* AlGaAs2(001) covered by PdZn: r2SCAN with HSE06 band edges (remark: this method failed its lab check) n-type SBH 0.95 eV, p-type SBH 0.79 eV